1. WCr4 (I4/m), neutral W-on-Cr antisite, 25-atom cell: DFT (LDA) density of states within about 0.4 eV of the Fermi level 0.804 states/eV per atom
2. Hf2CoAl8 (P4/mmm): DFT (LDA) density of states within about 0.4 eV of the Fermi level 0.373 states/eV per atom
3. Ca3Cu2Zn2P4 (P-3m1), neutral H interstitial, 44-atom cell, from the pure elements: PET-OMat-S (machine-learned potential) formation energy 0.62 eV
4. ordered CsSrAs0.5Sb0.5 (P4mm), neutral Cs_{Sr}, supercell of 24 atoms: DFT-HSE06 net spin moment of the cell 1 μB, largest spin moment on one atom 0.195 μB